| crystal | space group | case | method | remark | result |
|---|---|---|---|---|---|
| the reaction SiH3N(CH3)2* → N(CH3)2* + SiH3* on Si-terminated TaSi2(10-12) precovered with 7.9 Br per nm² | - | 1.53 nm² cell | harmonic transition-state theory on optB88-vdW//rev-vdW-DF2 | the same calculation in rev-vdW-DF2 missed its lab check on clean surfaces' barriers; the surface itself rearranges; an adsorbed state may be short-lived; it may split as it lands; the layer has a lower arrangement that the search missed; the saddle has no imaginary mode on a rigid slab; the layer rearranges into a higher form than its reference, and a lower one may exist; may include a further rebuilding of the surface; a lower path, on which other bonds change too, may exist; may be too fast, as any rise to the separated fragments isn't counted | log10 of the rate constant of the forward reaction in s⁻¹ at 200 °C -32.2; log10 of the rate constant of the forward reaction in s⁻¹ at 300 °C -25.1; log10 of the rate constant of the forward reaction in s⁻¹ at 400 °C -20.0 |
| NZr | Fm-3m | free-standing 1.07 nm diameter [110] nanowire, modeled as a periodic Zr<sub>12</sub>N<sub>12</sub> cell of 24 atoms | r²SCAN | - | fraction of bulk bonds broken in the ideal cut (bond cutoff 2.75 Å) 21 %; share of atoms with fewer nearest neighbours than in the bulk (ideal cut) 58 % |
| bare, unpassivated (001) surface of the C54 polymorph of TiSi<sub>2</sub> | - | Ti atom (in C9H24N3Ti; bonded to 3 N, and to 2 Si and Ti of the surface) of reacted Ti(NEtMe)4 (split into C9H24N3Ti (on Si and Ti) and C3H8N (on Ti)), 0.64 nm⁻² coverage | RPBE ΔSCF on r2SCAN+rVV10 geometries | not checked against measurements; the thin slab distorts; the surface is metastable, as it has a lower form; other products may be lower; less sure for a transition metal in a compound | core-level Ti 2p3/2 binding-energy shift (relative to Ti bonded to 4 N in gaseous Ti(NEtMe)4, after adding the adsorbate-free surface's work function) -1.90 eV |
| surface step SiH<sub>3</sub>N(CH<sub>3</sub>)<sub>2</sub>* → N(CH<sub>3</sub>)<sub>2</sub>* + SiH<sub>3</sub>* on Si-terminated tetragonal WSi<sub>2</sub>(112) with a preadsorbed CO coverage of 9.6 nm⁻² | - | cell cross-section 1.24 nm^2 | harmonic transition-state theory on r2SCAN+rVV10//rev-vdW-DF2 | the same calculation in rev-vdW-DF2 missed its lab check on clean surfaces' barriers; the surface itself rearranges; the layer rearranges into a lower form than its reference; an adsorbed state may be short-lived; the layer has a lower arrangement that the search missed; counts from the reactant's rearranged layer; the top may be too high, as its layer is in a higher form than the reactant's; the search may have missed a lower arrangement of the layer; may include a further rebuilding of the surface; the layer is metastable; may be too fast, as any rise to the separated fragments isn't counted | log10 of the rate constant of the forward reaction in s⁻¹ at 200 °C -3.4; log10 of the rate constant of the forward reaction in s⁻¹ at 300 °C -0.9; log10 of the rate constant of the forward reaction in s⁻¹ at 400 °C 0.9 |